Q: What does derived from the RPA on the spins' coupling (on r²SCAN+U's orbitals) give for zinc blende CoO?
A: The abs(ΔE_RPA) between FM and the lowest-lying non-FM ordering is 102 meV per magnetic atom.

Q: What does derived from the RPA on the spins' coupling (on r²SCAN+U's orbitals) give for Cs2CoO3 (Cmce)?
A: The abs(ΔE_RPA) between FM and the lowest-lying non-FM ordering is 227 meV per magnetic atom.

Q: What does derived from the RPA on the spins' coupling (on r²SCAN+U's orbitals) give for LiNiSnO4 (Imma)?
A: The abs(ΔE_RPA) between FM and the lowest-lying non-FM ordering is 11 meV per magnetic atom.

Task: estimate the derived from the RPA on the spins' coupling (on r²SCAN+U's orbitals) result for NiTeO3 (Pnma).
Answer: abs(ΔE_RPA) between FM and the lowest-lying non-FM ordering 23 meV per magnetic atom

Q: What does derived from the RPA on the spins' coupling (on r²SCAN+U's orbitals) give for thortveitite-type Mn2P2O7 (C2/m) (remark: too small to rank the orders)?
A: The abs(ΔE_RPA) between FM and the lowest-lying non-FM ordering is 2 meV per magnetic atom.